First-principles data

PBEsol gives B2 TiOs [Pm-3m] a Drude plasma energy (mean over directions) of 4.650 eV, a resistivity times mean free path, ρλ (mean over directions) of 18.18 10⁻¹⁶ Ω m², a Poisson's ratio (Hill average) of 0.274, a longitudinal speed of sound in a polycrystal of 5.756 km/s, a transverse speed of sound in a polycrystal of 3.210 km/s and an elastic Debye temperature of 437.9 K. PBEsol predicts that Cu2CoTi [P4mm] has a Drude plasma energy (mean over directions) of 3.513 eV, a Drude plasma energy (in the basal plane) of 4.050 eV, a Drude plasma energy (along c) of 2.054 eV, a resistivity times mean free path, ρλ (mean over directions) of 14.99 10⁻¹⁶ Ω m², a resistivity times mean free path, ρλ (in the basal plane) of 11.26 10⁻¹⁶ Ω m² and a resistivity times mean free path, ρλ (along c) of 44.40 10⁻¹⁶ Ω m². r2SCAN gives VH2 [Fm-3m] (on the lattice of NbH2) (remark: doubtful) a Drude plasma energy (mean over directions) of 4.462 eV and a resistivity times mean free path, ρλ (mean over directions) of 9.643 10⁻¹⁶ Ω m². PBEsol gives B32 GaLi a Drude plasma energy (mean over directions) of 2.840 eV and a resistivity times mean free path, ρλ (mean over directions) of 42.18 10⁻¹⁶ Ω m².